Calculated properties

compound & space group & system & method & remark & result \\
\hline
diamond cubic silicon & - & $\mathrm{Si_{i}}$–$\mathrm{Ge_{Si}}$, spin magnetic moments of 1 and 0 μB in charge states +1 and 0, respectively, metastable in charge state 0 & DD-r2SCAN + one-dimensional multiphonon theory with HSE06 coupling & one charge is never the lowest (negative U); it has rearranged away from the named sites; one vibration describes it poorly; from an extrapolated curve; such values missed their lab check badly, and real capture can be far faster & direct NMP hole capture cross section, 300 K, charge state 0 3.4e-15 cm² \\
the reaction SiH3Cl* → SiH2Cl* + H* on Co/Si-terminated CoSi(100) precovered with 13.7 Si per nm² & - & 1.17 nm² cell & harmonic transition-state theory on r2SCAN+rVV10//rev-vdW-DF2 & the same calculation in rev-vdW-DF2 missed its lab check on clean surfaces' barriers; the slab's lower magnetic state isn't used & base-10 logarithm of the forward reaction rate constant in s⁻¹ at 200 °C 6.6; base-10 logarithm of the forward reaction rate constant in s⁻¹ at 300 °C 7.4; base-10 logarithm of the forward reaction rate constant in s⁻¹ at 400 °C 7.9; log10 of the reverse rate constant in s⁻¹ at 300 °C, per site at unit coverages -0.6; log10 of the reaction probability per incident gas molecule at 300 °C -4.8 \\
zinc-blende GaAs & F-43m & Ta on Ga's site, net spin 1 μB at charge +1 and 2 μB at charge 0 & DFT-r2SCAN & this method missed its lab check & (0/+) charge transition level above the VBM 0.37 eV; donor ionization energy (0/+) 0.59 eV \\
Ga-Zn-O in the amorphous phase (Ga:Zn at. ratio 1:5) & - & O atom (bonded to 1 Ga and 3 Zn; 2.76 Å from the defect) at interstitial H (charge -1; as a hydroxyl; nearest metals Zn at 2.3 Å, Zn at 2.3 Å, Zn at 2.4 Å, Zn at 2.6 Å and Zn at 2.9 Å) & LAK on r2SCAN geometries & such values missed their lab check; a learned potential made the glass; it may ionize in a larger cell; metals trap two of the electrons, and in HSE06 such forms are almost never as stable as charge +1; includes a lasting rearrangement of the glass & NQCC C_Q for ¹⁷O -3.22 MHz \\
B1 magnesium oxide & - & $\mathrm{Cu_{Mg}}$ defect, net magnetization 1 μB (q = 0), 0 μB (q = -1) & r2SCAN + one-dimensional multiphonon theory with HSE06 coupling & such values missed their lab check badly, and real capture can be far faster & direct non-radiative multiphonon capture cross-section for electrons at 300 K, defect initially in charge state 0 5.5e-18 cm² \\
gaseous SiCl3(NEt2) & - & name: trichloro(diethylamino)silane & binary-encounter-Bethe (BEB) theory on G0W0 levels//ωB97X-D3(BJ) & not checked against measurements & ⟨σ$_{ion}$ v⟩ for Maxwellian electrons at kT_e = 2 eV 4.6e-16 m³/s; ⟨σ$_{ion}$ v⟩ for Maxwellian electrons at kT_e = 3 eV 4.4e-15 m³/s; ⟨σ$_{ion}$ v⟩ for Maxwellian electrons at kT_e = 5 eV 3.2e-14 m³/s; ⟨σ$_{ion}$ v⟩ for Maxwellian electrons at kT_e = 10 eV 1.8e-13 m³/s \\
amorphous oxide with a metal composition of In:Ga:Zn = 1:4:1 & - & O atom (bonded to 1 In and 2 Ga; 2.64 Å from the defect) at interstitial H (charge +1; as a hydroxyl; nearest metals Zn at 2.4 Å, Ga at 2.5 Å, Ga at 2.5 Å, In at 2.7 Å and In at 2.8 Å) & HSE06 on r2SCAN geometries & such values missed their lab check; a learned potential made the glass & NQCC C_Q for ¹⁷O 5.72 MHz \\
V_O with added F near the a-HfO$_{2}$/a-Al$_{2}$O$_{3}$ interface & - & in the amorphous HfO$_{2}$, 0.9 Å away from interface 1 & DFT-r2SCAN & one site in one model; the defect moves or rebonds away from this site; a lower structure may be missing; not checked against measurements & E$_{reaction}$ (passivation, F$_{2}$ reservoir) at E$_{F}$ = E$_{midgap}$ of amorphous HfO$_{2}$, negative for exothermic -4.67 eV; energy change on passivation from HF, evolving 1/2 H$_{2}$, with the Fermi level at midgap of amorphous HfO$_{2}$ (exothermic < 0) -1.86 eV \\
MoP & P-6m2 & Cd migration by the vacancy mechanism, on Mo's site, paired with a vacancy of Mo & optB86b-vdW on r2SCAN geometries & not checked against measurements; a structure wasn't relaxed in its final electronic state; a saddle isn't fully relaxed; activation energies built on it missed their lab check & in-plane migration barrier, (001) plane 3.93 eV; upper bound on the migration barrier for three-dimensional diffusion 5.59 eV; E$_{saddle}$,max (solute hops) − E$_{min}$ (solute–vacancy pair) 0.56 eV \\
Ga on As's site near the interface of Al2O3 on As-terminated GaAs(001) & - & 1.5 Å into the GaAs from interface 2, the lower As-terminated (001) face of GaAs against Al2O3, at a site bonded to 1 Al + 1 As + 2 Ga & DFT-HSE06 & one site in one model; includes a wider rearrangement of the stack; this method missed its lab check & defect transition level (0/-1) above E$_{V}$ of GaAs 0.68 eV; CTL (0/-1) depth below the GaAs CBM 0.57 eV; defect level (0/-1) above E$_{V}$ of a-Al$_{2}$O$_{3}$ 4.33 eV; E$_{C}$ − E$_{t}$ (0/-1, a-Al$_{2}$O$_{3}$) 1.11 eV \\
gaseous LaH(tBu)2⁺ & - & doublet, cation of: bis(tert-butyl)hydridolanthanum & ωB97X-D3(BJ) & - & net atomic charge of lanthanum in the Hirshfeld scheme 0.80 e; Hirshfeld charge of the monatomic H ligand on the La center -0.25 e; least positive Hirshfeld charge on one tert-butyl ligand 0.02 e; most positive Hirshfeld charge on one tert-butyl ligand 0.43 e; integrated spin density on the La atom (Hirshfeld partitioning) 0.11; spin population (Hirshfeld) of the terminal hydrogen attached to the central lanthanum 0.01 \\
In-Zn-O in the amorphous phase (In:Zn at. ratio 2:1) & - & O atom (bonded to 3 In at 2.05 to 2.17 Å), sample 4, generated by quenching, no defect introduced & LAK on r2SCAN geometries & such values missed their lab check; a learned potential made the glass & NQCC C_Q for ¹⁷O 4.77 MHz \\
trinickel aluminide & Pm$\bar{3}$m & L12, (111)[1$\bar{1}$0] shear, remaining stress components relaxed to zero & DFT-PBEsol & - & relative change in shear-plane spacing at 1.4% shear strain 0.0 %; relative change in shear-plane spacing at 3.5% shear strain 0.0 %; relative change in shear-plane spacing at 7% shear strain 0.1 %; relative change in shear-plane spacing at 10.5% shear strain 0.2 %; relative change in shear-plane spacing at 14% shear strain 0.3 %; relative change in shear-plane spacing at 16.2% shear strain 0.3 % \\
the gas-phase dissociative ionization e⁻ + SeCl(OSiMe3) → SeCl⁺ + OSiMe3 + 2 e⁻ & - & - & CCSD(T)//ωB97X-D3(BJ) & not checked against measurements & thermochemical threshold at 0 K 12.27 eV \\
interfacial Ti in the Ir(111)/N-TiN(111) coincidence interface (N-terminated TiN) & - & Γ = 1/1.02 atoms/nm², 16:13 interface supercell, twisted by 13.9°, TiN lattice strained 0.8% and 0.8% & DFT-r2SCAN & this method missed its lab check; an idealized interface, with no sites tried inside the TiN & Δ(2γ_int) per solute atom in the Rice-Wang model, solute on the Ir fracture surface (negative = embrittling) 0.45 eV; change in work of separation per unit area (solute on the Ir fracture surface) 0.07 J/m^2 \\
Ga-Zn-O in the amorphous phase (Ga:Zn at. ratio 1:2) & - & Zn atom (neighbours O at 1.88, 1.98 and 2.20 Å; H at 1.94 Å; nearest metal Zn at 2.59 Å; 1.68 Å from the defect) at an O vacancy holding one H (charge 0; as H on metal; the missing O was bonded to 1 Ga and 3 Zn; nearest metals Zn at 1.7 Å, Zn at 2.0 Å, Zn at 2.1 Å, Ga at 2.2 Å and Zn at 3.3 Å) & HSE06 on r2SCAN geometries & a learned potential made the glass; this form is never the stable one in HSE06 & atomic s spin population ρ$_{s}$ in the PAW sphere 0.028 electrons; p-orbital spin population in the atom's PAW sphere 0.032 electrons; d-orbital spin population in the atom's PAW sphere 0.018 electrons \\
Ga dangling bond back-bonded to three N atoms near the Al$_{2}$O$_{3}$/Al$_{0.25}$Ga$_{0.75}$N(0001) interface & - & 0.9 Å into the Al0.25Ga0.75N from interface 1, the Ga face, (0001), of Al0.25Ga0.75N against Al2O3, total charge 0, reaction: Ga• + HF → Ga-F + H & DFT-r2SCAN & one path at one site in one model; not checked against measurements & reaction energy at infinite separation of reactants and products 0.35 eV \\
amorphous oxide with a metal composition of In:Ga:Zn = 1:2:1 & - & O atom (bonded to 3 In and 1 Zn; 2.90 Å from the defect) at an O vacancy with one H 3.9 Å away (charge -1; as H on metal; the missing O was bonded to 2 Ga and 1 Zn; the metals nearest to the vacant site are Ga at 1.3 Å, Ga at 2.1 Å, In at 2.1 Å, Ga at 3.3 Å and Ga at 3.4 Å) & HSE06 on r2SCAN geometries & such values missed their lab check; a learned potential made the glass; metals trap two of the electrons, and in HSE06 such forms are almost never as stable as charge +1 & NQCC C_Q for ¹⁷O 2.53 MHz \\
α-cristobalite SiO$_{2}$(101) with 4.9 NH$_{2}$ per nm² and adsorbed CF$_{2}$ & - & intact molecule, surface coverage 0.61 nm^-2 & rev-vdW-DF2//r2SCAN+rVV10 & not checked against measurements; the surface is metastable, as it has a lower form; at best metastable, as a reacted form is lower in r2SCAN+rVV10 & adsorption energy E$_{ads}$ (negative = exothermic) -0.57 eV \\
indium phosphide & F$\bar{4}$3m & Ge_P substitutional defect at a 90° Shockley partial with In core, Burgers vector 1/6⟨112⟩, line along ⟨110⟩, glide plane (111), core structure: glide set, with the double-period reconstruction, one defect per 16.7 Å of line & DFT-r2SCAN & this method missed its lab check in Si; includes the potential of a charged line, which depends on the cell & E$_{b}$ to the dislocation (E$_{b}$ > 0 attractive), E$_{F}$ − E$_{VBM}$ = 0.54 eV 0.97 eV; E$_{b}$ to the dislocation (E$_{b}$ > 0 attractive), E$_{F}$ − E$_{VBM}$ = 1.03 eV 0.32 eV \\
hafnium & P6$_{3}$/mmc & B diffusing interstitially, B adjacent to 6 Hf at the highest saddle for diffusion parallel to the (001) plane & DFT-r2SCAN & - & shortest B-Hf interatomic distance 2.21 Å; B offset from the nearest ideal Hf position 1.56 Å; boron hopping distance 3.19 Å \\
the aqueous oxidation of the Ge-Si bond of GeH2(OH)-SiH3 (a cluster model of SiGe) by H2SO5 & - & 3 further explicit waters, etchant at 1 mol/L, its parts already together, multistep oxidation & PBE0-D3(BJ)/SMD//B3LYP-D4 & this method missed its lab check; ωB97M-V's barriers for Ge and SiGe are far above those from measured etch rates & Gibbs energy of activation at 25 °C taken as the largest increase from the reactants or any preceding minimum 77.0 kJ/mol; log10 of the per-bond transition state theory rate in s⁻¹ at 25 °C with 1 M preformed etchant complex -0.7 \\
lone Mn adatom on 3% biaxially compressed Rh(111) & - & - & transition-state theory on RPBE with PBEsol's prefactor & not checked against measurements & hop frequency per pathway in the easiest direction at 25 °C 5.5e+10 s⁻¹ \\
aluminum- and chlorine-doped tetragonal ZrO$_{2}$ (space group P42/nmc) with Al on 3.12% of the cation sites and Cl on 1.56% of the anion sites & - & cell and ions relaxed to zero stress, single Zr$_{31}$AlO$_{63}$Cl SQS cell & DFT (LDA) & not checked against measurements & shortest pseudocubic lattice parameter 5.042 Å; middle pseudocubic lattice parameter 5.042 Å; maximum pseudocubic lattice parameter 5.126 Å \\
nitrogen vacancy (V_N) in the vicinity of the Al$_{2}$O$_{3}$/GaN(0001) interface & - & distance from interface 2 6.2 Å, within GaN, (000$\bar{1}$) N-face in contact with Al$_{2}$O$_{3}$ & DFT-r2SCAN & one site in one model; the same calculation in HSE06 missed its lab check & defect transition level (+1/0) above E$_{V}$ of GaN 2.34 eV \\
SiHCl2 adsorbed on Ni/Si-terminated NiSi(111) precovered with 1.9 Me-amd per nm² & - & 1.54 nm² cell, Me-amd: N,N'-dimethylacetamidinate & rev-vdW-DF2 & the layer rearranges into a higher form than its reference, and a lower one may exist; the search may have missed a lower arrangement of the layer & shortest bond from adsorbate Si to surface Si 2.34 Å; longest Cl–Si bond in the adsorbed species 2.12 Å; d(Si–H) in the adsorbate 1.49 Å \\
α-gallium nitride & - & $\mathrm{P_{N}}$–$\mathrm{P_{N}}$, charge +1, spin 1/2, about Cs symmetry, nucleus: N with 4 Ga at 1.92 to 1.96 Å, 3.3 Å from the atom with the most spin, mean of 2 alike & r2SCAN on HSE06 geometries & this charge is never the stable one & ¹⁴N nuclear quadrupole coupling constant 0.24 MHz; spin density integrated over the atom's Voronoi cell 0.062 electrons \\
O vacancy with one H inside, in amorphous InZnO (cation ratio In:Zn = 1:5) & - & q = 0, d(H–In) = 1.81 Å, 1.92 Å, d$_{min}$(H···O) = 2.75 Å & DFT-r2SCAN & a learned potential made the glass & net charge on H by Bader partitioning -0.44 e \\
a free-standing (001) film of 6 cation layers cut from monoclinic (P21/c) ZrO2 & - & 2×1 cell, bare, doped with 1 Ce for Zr per 54 Å² cell, dopants in the outermost cation layer & LDA on r2SCAN+rVV10 geometries & not checked against measurements & solution energy per cerium atom from fluorite CeO$_{2}$, releasing monoclinic ZrO$_{2}$ -0.277 eV per Ce; dopant-induced shift in the vacuum-level step ΔE$_{vac}$ (dopant side minus far side) -0.50 eV \\
As2Se3 & C2/m & Re on As's site, on the 4i site with 6 Se neighbours at a mean 2.68 Å & DFT-HSE06 & spin-orbit coupling matters here, and is left out; less sure for a partly filled d or f shell; this method missed its lab check & (-/+) charge transition level above the VBM 0.85 eV; (-/+) charge transition level below the CBM 0.17 eV \\
NbN & P-6m2 & interstitial Ni & RPBE on r2SCAN geometries & not checked against measurements & solution energy of Ni relative to bulk Ni 5.75 eV \\
B4 zinc oxide & - & $\mathrm{Va_{O}}$–$\mathrm{Li_{Zn}}$, charge 0, spin 1/2, about Cs symmetry, nucleus: Zn with 3 O at 1.94 to 1.95 Å, with the most spin, mean of 2 alike & PBEsol on HSE06 geometries & this charge is never the stable one; the isotropic part lacks core polarization & ⁶⁷Zn isotropic hyperfine interaction A$_{iso}$ 106 MHz; axial component (A∥ − A$_{iso}$)/2 of the ⁶⁷Zn hyperfine tensor 5.79 MHz \\